the cubic LiNbOsSn (110) surface (F-43m) (8.9 Å thick) was studied in rev-vdW-DF2 (remark: doubtful: it includes the strain energy of another functional's geometry), where its surface energy equals 2.02 J/m2.
Within N12, Zn8InGa3Mg4 (P-1) (remark: doubtful: it includes the strain energy of another functional's geometry) is found to have an energy of mixing from Zn2GaMg and Zn2InMg in the C2/m structure of 5.363 meV/atom.